Simulation summary

We ran r²SCAN+rVV10 on glassy Zr0.67Ta0.33O2.165 (remark: a learned potential made the glass) and found that its Cahill minimum lattice thermal conductivity at room temperature is 0.97 W/mK, its high-temperature amorphous limit of thermal conductivity (Cahill–Pohl) is 1.1 W/mK, its speed of sound (longitudinal) is 5.25 km/s and its transverse sound velocity is 2.73 km/s.

We ran r²SCAN+rVV10 on glassy Ge8Se65Te27 (remark: a learned potential made the glass; its conductivities tend to be high) and found that its Cahill minimum lattice thermal conductivity at room temperature is 0.23 W/mK, its high-temperature amorphous limit of thermal conductivity (Cahill–Pohl) is 0.23 W/mK, its speed of sound (longitudinal) is 2.01 km/s and its transverse sound velocity is 1.07 km/s.

When glassy Si0.84Mg0.16OxNy (N/(N+O) = 0.3) is calculated with r²SCAN+rVV10 (remark: a learned potential made the glass), the Cahill minimum lattice thermal conductivity at room temperature is 1.3 W/mK, the high-temperature amorphous limit of thermal conductivity (Cahill–Pohl) is 1.7 W/mK, the speed of sound (longitudinal) is 7.46 km/s and the transverse sound velocity is 4.31 km/s.

When amorphous Hf76Si24 oxide is calculated with r²SCAN+rVV10 (remark: a learned potential made the glass), the Cahill minimum lattice thermal conductivity at room temperature is 0.91 W/mK, the high-temperature amorphous limit of thermal conductivity (Cahill–Pohl) is 1.0 W/mK, the speed of sound (longitudinal) is 4.78 km/s and the transverse sound velocity is 2.51 km/s.

We ran r²SCAN+rVV10 on glassy Al0.58B0.23Si0.19O1.595 (remark: a learned potential made the glass) and found that its Cahill minimum lattice thermal conductivity at room temperature is 1.2 W/mK, its high-temperature amorphous limit of thermal conductivity (Cahill–Pohl) is 1.5 W/mK, its speed of sound (longitudinal) is 6.70 km/s and its transverse sound velocity is 3.78 km/s.

When amorphous Si2N2O is calculated with r²SCAN+rVV10 (remark: a learned potential made the glass), the Cahill minimum lattice thermal conductivity at room temperature is 1.5 W/mK, the high-temperature amorphous limit of thermal conductivity (Cahill–Pohl) is 2.1 W/mK, the speed of sound (longitudinal) is 8.99 km/s and the transverse sound velocity is 5.19 km/s.

We ran r²SCAN+rVV10 on amorphous As34Te66 (remark: a learned potential made the glass; its conductivities tend to be high) and found that its Cahill minimum lattice thermal conductivity at room temperature is 0.24 W/mK, its high-temperature amorphous limit of thermal conductivity (Cahill–Pohl) is 0.24 W/mK, its speed of sound (longitudinal) is 2.18 km/s and its transverse sound velocity is 1.18 km/s.

When amorphous Ta59Hf41 oxide is calculated with r²SCAN+rVV10 (remark: a learned potential made the glass), the Cahill minimum lattice thermal conductivity at room temperature is 0.81 W/mK, the high-temperature amorphous limit of thermal conductivity (Cahill–Pohl) is 0.88 W/mK, the speed of sound (longitudinal) is 4.27 km/s and the transverse sound velocity is 2.32 km/s.

When amorphous Ge45Ga16Se39 is calculated with r²SCAN+rVV10 (remark: a learned potential made the glass; its conductivities tend to be high), the Cahill minimum lattice thermal conductivity at room temperature is 0.47 W/mK, the high-temperature amorphous limit of thermal conductivity (Cahill–Pohl) is 0.49 W/mK, the speed of sound (longitudinal) is 3.50 km/s and the transverse sound velocity is 1.99 km/s.

We ran r²SCAN+rVV10 on amorphous C53Si47 at 2.406 g/cm³ (remark: a learned potential made the glass; the glass is under strong stress) and found that its Cahill minimum lattice thermal conductivity at room temperature is 1.5 W/mK, its high-temperature amorphous limit of thermal conductivity (Cahill–Pohl) is 2.1 W/mK, its speed of sound (longitudinal) is 9.52 km/s and its transverse sound velocity is 6.14 km/s.

We ran r²SCAN+rVV10 on amorphous Hf83Ta17 oxide (remark: a learned potential made the glass) and found that its Cahill minimum lattice thermal conductivity at room temperature is 0.89 W/mK, its high-temperature amorphous limit of thermal conductivity (Cahill–Pohl) is 0.97 W/mK, its speed of sound (longitudinal) is 4.60 km/s and its transverse sound velocity is 2.40 km/s.

We ran r²SCAN+rVV10 on amorphous Ge32S48Te20 (remark: a learned potential made the glass; its conductivities tend to be high) and found that its Cahill minimum lattice thermal conductivity at room temperature is 0.32 W/mK, its high-temperature amorphous limit of thermal conductivity (Cahill–Pohl) is 0.33 W/mK, its speed of sound (longitudinal) is 2.63 km/s and its transverse sound velocity is 1.50 km/s.

We ran r²SCAN+rVV10 on glassy In0.4Ga0.33Zn0.27O1.365 (remark: a learned potential made the glass) and found that its Cahill minimum lattice thermal conductivity at room temperature is 0.93 W/mK, its high-temperature amorphous limit of thermal conductivity (Cahill–Pohl) is 1.0 W/mK, its speed of sound (longitudinal) is 5.05 km/s and its transverse sound velocity is 2.57 km/s.

We ran r²SCAN+rVV10 on glassy Ge50Se29Te21 (remark: a learned potential made the glass; its conductivities tend to be high) and found that its Cahill minimum lattice thermal conductivity at room temperature is 0.34 W/mK, its high-temperature amorphous limit of thermal conductivity (Cahill–Pohl) is 0.34 W/mK, its speed of sound (longitudinal) is 2.71 km/s and its transverse sound velocity is 1.50 km/s.

We ran r²SCAN+rVV10 on glassy As11Ge11Se78 (remark: a learned potential made the glass; its conductivities tend to be high) and found that its Cahill minimum lattice thermal conductivity at room temperature is 0.24 W/mK, its high-temperature amorphous limit of thermal conductivity (Cahill–Pohl) is 0.24 W/mK, its speed of sound (longitudinal) is 2.04 km/s and its transverse sound velocity is 1.08 km/s.

We ran r²SCAN+rVV10 on glassy O0.625Al0.25Hf0.125 (remark: a learned potential made the glass) and found that its Cahill minimum lattice thermal conductivity at room temperature is 1.2 W/mK, its high-temperature amorphous limit of thermal conductivity (Cahill–Pohl) is 1.4 W/mK, its speed of sound (longitudinal) is 5.96 km/s and its transverse sound velocity is 3.20 km/s.

When glassy Si0.89B0.11 (2.244 g/cc) is calculated with r²SCAN+rVV10 (remark: a learned potential made the glass), the Cahill minimum lattice thermal conductivity at room temperature is 1.1 W/mK, the high-temperature amorphous limit of thermal conductivity (Cahill–Pohl) is 1.3 W/mK, the speed of sound (longitudinal) is 7.78 km/s and the transverse sound velocity is 4.56 km/s.

We ran r²SCAN+rVV10 on glassy Al0.62La0.29Si0.09O1.545 (remark: a learned potential made the glass) and found that its Cahill minimum lattice thermal conductivity at room temperature is 1.0 W/mK, its high-temperature amorphous limit of thermal conductivity (Cahill–Pohl) is 1.2 W/mK, its speed of sound (longitudinal) is 5.78 km/s and its transverse sound velocity is 3.05 km/s.

We ran r²SCAN+rVV10 on glassy Si0.62Ca0.38OxNy (N/(N+O) = 0.22) (remark: a learned potential made the glass) and found that its Cahill minimum lattice thermal conductivity at room temperature is 1.1 W/mK, its high-temperature amorphous limit of thermal conductivity (Cahill–Pohl) is 1.3 W/mK, its speed of sound (longitudinal) is 6.37 km/s and its transverse sound velocity is 3.57 km/s.

We ran r²SCAN+rVV10 on glassy Zr0.41Ti0.25La0.23Sr0.11O1.775 (remark: a learned potential made the glass) and found that its Cahill minimum lattice thermal conductivity at room temperature is 0.94 W/mK, its high-temperature amorphous limit of thermal conductivity (Cahill–Pohl) is 1.1 W/mK, its speed of sound (longitudinal) is 5.38 km/s and its transverse sound velocity is 2.79 km/s.

We ran r²SCAN+rVV10 on amorphous As36Ga28S36 (remark: a learned potential made the glass; its conductivities tend to be high) and found that its Cahill minimum lattice thermal conductivity at room temperature is 0.50 W/mK, its high-temperature amorphous limit of thermal conductivity (Cahill–Pohl) is 0.52 W/mK, its speed of sound (longitudinal) is 3.59 km/s and its transverse sound velocity is 2.03 km/s.

We ran r²SCAN+rVV10 on glassy Si0.61La0.39OxNy (N/(N+O) = 0.17) (remark: a learned potential made the glass) and found that its Cahill minimum lattice thermal conductivity at room temperature is 0.91 W/mK, its high-temperature amorphous limit of thermal conductivity (Cahill–Pohl) is 1.0 W/mK, its speed of sound (longitudinal) is 5.14 km/s and its transverse sound velocity is 2.74 km/s.

When amorphous C55Si33N12 at 2.682 g/cm³ is calculated with r²SCAN+rVV10 (remark: a learned potential made the glass), the Cahill minimum lattice thermal conductivity at room temperature is 1.6 W/mK, the high-temperature amorphous limit of thermal conductivity (Cahill–Pohl) is 2.6 W/mK, the speed of sound (longitudinal) is 10.4 km/s and the transverse sound velocity is 6.15 km/s.

We ran r²SCAN+rVV10 on glassy Al0.79Zr0.21O1.605 (remark: a learned potential made the glass) and found that its Cahill minimum lattice thermal conductivity at room temperature is 1.3 W/mK, its high-temperature amorphous limit of thermal conductivity (Cahill–Pohl) is 1.6 W/mK, its speed of sound (longitudinal) is 6.95 km/s and its transverse sound velocity is 3.80 km/s.

When glassy Si-H (12.5 at.% H, balance Si, 2.4 g/cc) is calculated with r²SCAN+rVV10 (remark: a learned potential made the glass), the Cahill minimum lattice thermal conductivity at room temperature is 1.1 W/mK, the high-temperature amorphous limit of thermal conductivity (Cahill–Pohl) is 1.4 W/mK, the speed of sound (longitudinal) is 7.74 km/s and the transverse sound velocity is 4.30 km/s.

We ran r²SCAN+rVV10 on glassy Zn0.55Al0.26In0.13Si0.06O1.255 (remark: a learned potential made the glass) and found that its Cahill minimum lattice thermal conductivity at room temperature is 1.0 W/mK, its high-temperature amorphous limit of thermal conductivity (Cahill–Pohl) is 1.2 W/mK, its speed of sound (longitudinal) is 5.47 km/s and its transverse sound velocity is 2.80 km/s.

When glassy C0.58H0.32Si0.1 (2.470 g/cc) is calculated with r²SCAN+rVV10 (remark: a learned potential made the glass; the glass is under strong stress), the Cahill minimum lattice thermal conductivity at room temperature is 1.9 W/mK, the high-temperature amorphous limit of thermal conductivity (Cahill–Pohl) is 3.7 W/mK, the speed of sound (longitudinal) is 11.1 km/s and the transverse sound velocity is 6.24 km/s.

We ran r²SCAN+rVV10 on glassy As5Ge9In5Se81 (remark: a learned potential made the glass; its conductivities tend to be high) and found that its Cahill minimum lattice thermal conductivity at room temperature is 0.25 W/mK, its high-temperature amorphous limit of thermal conductivity (Cahill–Pohl) is 0.26 W/mK, its speed of sound (longitudinal) is 2.16 km/s and its transverse sound velocity is 1.16 km/s.

When glassy In0.57Hf0.25Al0.18O1.625 is calculated with r²SCAN+rVV10 (remark: a learned potential made the glass), the Cahill minimum lattice thermal conductivity at room temperature is 0.90 W/mK, the high-temperature amorphous limit of thermal conductivity (Cahill–Pohl) is 1.0 W/mK, the speed of sound (longitudinal) is 4.89 km/s and the transverse sound velocity is 2.51 km/s.

When amorphous Ge30Si28Se42 is calculated with r²SCAN+rVV10 (remark: a learned potential made the glass; its conductivities tend to be high), the Cahill minimum lattice thermal conductivity at room temperature is 0.47 W/mK, the high-temperature amorphous limit of thermal conductivity (Cahill–Pohl) is 0.49 W/mK, the speed of sound (longitudinal) is 3.55 km/s and the transverse sound velocity is 2.05 km/s.

We ran r²SCAN+rVV10 on amorphous Si61Mg39 oxide (remark: a learned potential made the glass) and found that its Cahill minimum lattice thermal conductivity at room temperature is 1.1 W/mK, its high-temperature amorphous limit of thermal conductivity (Cahill–Pohl) is 1.3 W/mK, its speed of sound (longitudinal) is 6.17 km/s and its transverse sound velocity is 3.47 km/s.

We ran r²SCAN+rVV10 on glassy Ge31Sb11Te58 (remark: a learned potential made the glass; its conductivities tend to be high) and found that its Cahill minimum lattice thermal conductivity at room temperature is 0.27 W/mK, its high-temperature amorphous limit of thermal conductivity (Cahill–Pohl) is 0.28 W/mK, its speed of sound (longitudinal) is 2.43 km/s and its transverse sound velocity is 1.31 km/s.